Computed values

## tetragonal (P42/nmc) HfO2 with Mg on 3.12% of the cation sites and Mo on 3.12% of the cation sites, stress-free, one quasi-random Hf30MgMoO64 cell
r2SCAN+rVV10 results
remark: not checked against measurements
computed band gap (counting any defect levels): 2.52 eV

## polar orthorhombic (Pca21) Hf0.5Zr0.5O2 with Zn on 3.12% of the cation sites and compensating vacancies on 1.56% of the O sites, (001) film at 0% biaxial strain, one quasi-random Zr16Hf15ZnO63 cell, uniform polarization reversal with the polar and spacer layers swapping roles
HSE06 on r2SCAN+rVV10 geometries results
computed band gap (at the transition state): 5.46 eV

## α-In₂Se₃-type monolayer of In₂Se₂Te (Se-In-Te-In-Se from the bottom), relaxed from a polar start, fourfold metal below and sixfold above
PBEsol with spin-orbit coupling results
remark: not checked against measurements; rough, as the gap is nearly or fully closed; another form is lower than the polar one
computed band gap: 0.06 eV

## Sn-doped polar orthorhombic ZrO₂ (Pca2₁) with Sn on 6.25% of cation sites, clamped to the polar phase's (111) plane at +2% biaxial strain, in its own lowest orientation, one quasi-random Zr30Sn2O64 cell
PBEsol results
remark: not checked against measurements
computed band gap (counting any defect levels): 3.60 eV

## layered hexagonal (held flat) AlN with Be on 8.33% of the cation sites and Ti on 8.33% of the cation sites, stress-free, one quasi-random Al40Be4Ti4N48 cell
PBEsol results
remark: the same calculation in HSE06 missed its lab check
computed band gap (counting any defect levels): 1.18 eV

## wurtzite-structure AlN containing 16.7 at.% boron and 16.7 at.% lutetium relative to total cations, stress-free, one quasi-random Al32B8Lu8N48 cell
HSE06 on r2SCAN+rVV10 geometries results
remark: this method missed its lab check
computed band gap (counting any defect levels): 3.98 eV

## polar o-ZrO₂ with 6.25% of the cations replaced by La and 1.56% of the O sites left vacant as compensation, clamped to the polar phase's (111) plane at -1% biaxial strain, in its own lowest orientation, one quasi-random Zr30La2O63 cell
HSE06 on r2SCAN+rVV10 geometries results
remark: not checked against measurements
computed band gap (counting any defect levels): 4.90 eV

## vacancy-compensated Pr-doped Hf₀.₅Zr₀.₅O₂ (monoclinic, P21/c) with 18.8% Pr on cation sites and 4.69% vacancies on O sites, stress-free, one quasi-random Hf13Zr13Pr6O61 cell
HSE06 results
remark: not checked against measurements; the monoclinic phase is strongly distorted; 4f levels left out
computed band gap (counting any defect levels): 5.25 eV

## bilayer of MoSiGeN4 (N-Si-N-Mo-N-Ge-N from the bottom) on WSi2N4 in AbBcBbA CbBaBbC stacking, sites lettered from the bottom, anions in capitals, strained to a common lattice
rev-vdW-DF2 with spin-orbit coupling results
remark: not checked against measurements
computed band gap: 1.33 eV

## TiO₂:Zn,Ta (rutile, 1 Zn_Ti + 2 Ta_Ti in 16 f.u.), lowest arrangement found, stress-free, space group Cm
PBEsol results
remark: not checked against measurements; the rutile cell can't hold a distortion that may lower it
computed band gap: 1.94 eV

## polar orthorhombic HfO₂ (space group Pca2_1) with 6.25% of the cations replaced by Y and 6.25% by P, stress-free, one quasi-random Hf28Y2P2O64 cell, uniform polarization reversal through the tetragonal structure
HSE06 on r2SCAN+rVV10 geometries results
remark: the tetragonal structure is distorted
computed band gap (at the transition state): 5.64 eV

## Be-substituted ZnO in the layered hexagonal phase, kept flat, with Be at 8.33% cation-site occupancy, clamped to the wurtzite phase's (0001) plane at +2% biaxial strain, one quasi-random Zn44Be4O48 cell
HSE06 on r2SCAN+rVV10 geometries results
remark: this method missed its lab check
computed band gap (counting any defect levels): 3.03 eV

## polar orthorhombic HfO₂ (space group Pca2_1) with 3.12% of the cations replaced by Al and 3.12% by P, stress-free, one quasi-random Hf30AlPO64 cell, uniform polarization reversal with oxygen crossing the cation planes, through Pbcm
HSE06 on r2SCAN+rVV10 geometries results
remark: a more distorted form of the stress-free polar phase is lower
computed band gap (at the transition state): 5.50 eV

## polar o-HfO₂ with 6.25% of the cations replaced by La and 1.56% of the O sites left vacant as compensation, clamped to the polar phase's (111) plane at +1% biaxial strain, in its own lowest orientation, one quasi-random Hf30La2O63 cell
HSE06 on r2SCAN+rVV10 geometries results
remark: not checked against measurements
computed band gap (counting any defect levels): 5.07 eV

## perovskite LaLuO3, (111) film at +2% biaxial strain, space group P21/c
HSE06 on r2SCAN+rVV10 geometries results
remark: not checked against measurements; 4f levels left out
computed band gap: 6.55 eV

## wurtzite-structure GaN containing 4.17 at.% zinc and 4.17 at.% tin relative to total cations, stress-free, one quasi-random Ga44Zn2Sn2N48 cell, uniform polarization reversal through the layered hexagonal structure
HSE06 on r2SCAN+rVV10 geometries results
computed band gap (at the transition state): 2.49 eV

## wurtzite-structure GaN containing 12.5 at.% calcium and 12.5 at.% germanium relative to total cations, stress-free, one quasi-random Ga36Ca6Ge6N48 cell, uniform polarization reversal through the layered hexagonal structure
HSE06 on r2SCAN+rVV10 geometries results
computed band gap (at the transition state): 2.16 eV

## phosphorus-substituted Al₀.₆₇Sc₀.₃₃N in the wurtzite structure at an anion-site concentration of 4.17%, stress-free, one quasi-random Al32Sc16P2N46 cell, lowest unconstrained path found for polarization reversal in 48 formula units
HSE06 on r2SCAN+rVV10 geometries results
computed band gap (at the transition state): 3.35 eV

## bilayer of GaSe-type GaInS2 (S-Ga-In-S from the bottom) on PtSe2 in AbC AccA stacking, sites lettered from the bottom, anions in capitals, strained to a common lattice
HSE06 on r2SCAN+rVV10 geometries results
remark: not checked against measurements
computed band gap: 1.96 eV

## (Mg, Mo)-codoped GaN in the rocksalt structure (12.5% and 4.17% of cation sites, respectively), stress-free, one quasi-random Ga40Mg6Mo2N48 cell
PBEsol results
remark: the same calculation in HSE06 missed its lab check
computed band gap (counting any defect levels): 1.14 eV

## antipolar orthorhombic (Pbca) Hf0.5Zr0.5O2 with Lu on 6.25% of the cation sites and compensating vacancies on 1.56% of the O sites, clamped to the polar phase's (111) plane at -2% biaxial strain, in its own lowest orientation, one quasi-random Hf15Zr15Lu2O63 cell
LDA results
remark: not checked against measurements
computed band gap (counting any defect levels): 3.31 eV

## polar orthorhombic HfO₂ (space group Pca2_1) with 3.12% of the cations replaced by La and 3.12% by P, stress-free, one quasi-random Hf30LaPO64 cell
HSE06 on r2SCAN+rVV10 geometries results
remark: not checked against measurements
computed band gap (counting any defect levels): 5.82 eV

## antipolar orthorhombic ZrO₂ (Pbca) with 3.12% N substitution on the anion sublattice and 1.56% compensating vacancies on the O sublattice, clamped to the polar phase's (111) plane at 0% biaxial strain, in its own lowest orientation, Zr32O61N2 cell
HSE06 on r2SCAN+rVV10 geometries results
remark: not checked against measurements
computed band gap (counting any defect levels): 4.58 eV

## zinc-blende-type AlN alloyed with Sr and Ge at cation fractions of 16.7% and 16.7%, respectively, stress-free, one quasi-random Al32Sr8Ge8N48 cell
HSE06 on r2SCAN+rVV10 geometries results
remark: this method missed its lab check
computed band gap (counting any defect levels): 2.48 eV

## ZrO₂:N,Cl in the polar Pca21 orthorhombic phase, 3.12% N and 3.12% Cl anion-site substitution, stress-free, Zr32O60N2Cl2 cell
HSE06 results
remark: not checked against measurements
computed band gap (counting any defect levels): 4.95 eV

## NbOI₂-type monolayer of TaOBrI (Br above, I below), relaxed from a polar start
LDA results
remark: not checked against measurements; it has no polar well
computed band gap: 0.83 eV

## layered hexagonal AlN co-doped with 16.7 cat% Mg and 16.7 cat% Si, held flat, clamped to the wurtzite phase's (0001) plane at -1% biaxial strain, one quasi-random Al32Mg8Si8N48 cell
HSE06 on r2SCAN+rVV10 geometries results
remark: this method missed its lab check
computed band gap (counting any defect levels): 4.34 eV